r²SCAN+rVV10 predicts that the band of the bend of OH bonded to Si (the 2nd highest in wavenumber of 3 such; 2 modes per cell) at the reacting site before the step O-H* + O-MoOCl3* → (O)2MoOCl2* + HCl (earlier: MoOCl4 binds at O-H and loses Cl as HCl) on amorphous SiO$_2$ surface carrying 4.1 × 10¹⁴ OH/cm² (1.5 nm² cell) (remark: not checked against measurements; one small patch, and a learned potential made the glass) has an out-of-plane IR intensity per cell of 6.6 km/mol.